1. Ba5 Sb4 [Cmce], point defect V$_{\mathrm{Ba}}^{×}$, 4a site (0, 0, 0), Ba-rich conditions: r²SCAN+rVV10 formation energy before relaxation 3.73 eV
2. (110) Ca1 Ga4 surface [C2/m], Ga termination above Ga and Ga: DFT (r2SCAN) work function φ 4.5 eV
3. AgMo6S8 [R-3], (10-11) surface, ending in half a plane of Ag over S: DFT (r2SCAN) vertical relaxation of surface silver (negative towards the centre of the slab) -1.31 angstrom
4. Br3 Li1 Zn1 [P2$_{1}$/m]: hybrid DFT (HSE06) calculated band gap of the monolayer 5.07 eV